DFT results

formula & space group & functional & remark & elastic constant C44 [GPa] & elastic constant C55 [GPa] & elastic constant C66 [GPa] & elastic constant C15 [GPa] & elastic constant C25 [GPa] & elastic constant C35 [GPa] \\
\hline
C2H2BNF4 & P21, No. 4 & r2SCAN+rVV10 & elastically unstable & -1.3 & 3.5 & 18.7 & -0.1 & 0.8 & 3.7 \\